AlIn$_{2}$P$_{3}$ [Imm2, No. 44], carriers: holes, per-atom: 0.05 by r2SCAN → superconducting critical temperature T$_{c}$ at a hole concentration of 0.05 per atom in r2SCAN 0.0 K, T$_{c}$ (anisotropic, r2SCAN, 0.05 holes/atom) 0.0 K, e-ph coupling parameter for 0.05 doped holes per atom using the r²SCAN functional 0.206, logarithmic average phonon frequency ω$_{log}$ at 0.05 holes per atom in r2SCAN 18.3 meV
Au$_{3}$LaSi$_{2}$ [C2/m, No. 12] by r2SCAN → mass density 11.02 g/cm3, energy relative to competing phases 39 meV per atom, E$_{coh}$ 4.46 eV per atom, DOS at E$_{F}$ 0.33 per eV per atom
In$_{2}$Zn$_{3}$CdAg$_{2}$S$_{8}$(01$\bar{1}$) surface [P1, No. 1] by r2SCAN → specific surface energy 0.4 J/m²
In$_{3}$YN$_{4}$ [Cm, No. 8] by HSE06 → computed electronic band gap 1.3 eV
Os$_{3}$RuY$_{2}$ [P6$_{3}$/mmc, No. 194] by r2SCAN → compression modulus 212 GPa
cubic Na$_{3}$SbSe$_{4}$ by HSEsol → computed E$_{g}$ (direct) 1.99 eV, computed E$_{gap}$ with SO coupling 1.93 eV, mass density 4.12 g/cm3, energy relative to competing phases -6 meV per atom
K$_{4}$Fe(P$_{3}$O$_{9}$)$_{2}$·4H$_{2}$O [P$\bar{1}$, No. 2] by r2SCAN+U → average volume per atom 12 Å³/atom
CdCuAgGeSe$_{4}$ [I$\bar{4}$, No. 82] by HSE06+D3 → average volume per atom 24 Å³/atom
KGe2N3 [Cmc21] by r2SCAN+rVV10 → average volume per atom 13 Å³/atom
Ag4Zn3 [I4/mmm] by phonons alone in r2SCAN, at 300 K → electron mean free path at 300 K 19.0 nm, resistivity due to phonon scattering at 300 K, calculated with the r2SCAN functional and any correction for spin-orbit interaction 4.97 μΩ cm
Zr$_{3}$YN$_{4}$ [Cmmm, No. 65] by r2SCAN → shear modulus μ 160 GPa, Young's modulus 392 GPa
Al$_{2}$CuAgO$_{4}$ [P$\bar{6}$m2, No. 187] by DD-RSH-CAM with spin-orbit coupling → computed DD-RSH-CAM direct–fundamental gap difference E$_{g}$,dir − E$_{g}$ 1.38 eV
In$_{5}$ZnO$_{8}$ [F$\bar{4}$3m, No. 216] by a learned potential, at 300 K with vibrations, on a structure that the potential relaxed and DFT didn't → vibrationally corrected equilibrium volume at 300 K (machine learning interatomic potential) 13.31 Å³/atom
Zn9Mn3(PO4)8 [P-1] by r2SCAN → energy separation from the first inflection point to the first maximum 1.3 eV
HgCu$_{2}$SiTe$_{3}$Se [Cm, No. 8] by r2SCAN+rVV10 → compression modulus 59 GPa
Ca$_{2}$BiO$_{6}$As(130) surface [Cmc2$_{1}$, No. 36] by r2SCAN → specific surface energy 0.6 J/m²
Pt$_{2}$CsSe$_{3}$ [R$\bar{3}$m, No. 166] by HSE06 → computed electronic band gap 1.8 eV
Sn$_{3}$Se$_{4}$ [R$\bar{3}$m, No. 166] by r2SCAN+rVV10 → E$_{f}$ -0.4 eV per atom
Bi$_{2}$SrTe$_{4}$ [R$\bar{3}$m, No. 166], temperature: 600, bands: hse06, doping: 19 by Boltzmann transport with scattering in proportion to the density of states (r2SCAN's bands fitted to HSE06's, with spin-orbit coupling) → thermopower at n = 10¹⁹ cm⁻³ and T = 600 K with a scattering rate proportional to the density of states -130 uV/K, thermopower at 600 K for 10¹⁹ cm⁻³ hole doping with a scattering rate proportional to the density of states 99 uV/K
TiLi$_{2}$TeO$_{6}$ [Pnn2, No. 34] by r2SCAN+rVV10 → compression modulus 115 GPa
fluorite ZrO$_{2}$ by r2SCAN+rVV10 → mass density 6.25 g/cm3, energy relative to competing phases 46 meV per atom, E$_{coh}$ 7.63 eV per atom [experiment: density 6.09 g/cm³ (cubic, theoretical (fully dense)); ZrO2 (monoclinic, P21/c): cohesive energy 7.562 eV per atom (0 K)]
HgSnSe [Cmme] by r2SCAN+rVV10 → shear modulus μ 11 GPa, Young's modulus 30 GPa
tsumoite (BiTe) by PBEsol → compression modulus 38 GPa
HoGaO3 [Pnma], (001) surface by r2SCAN+rVV10 → specific surface energy 1.9 J/m²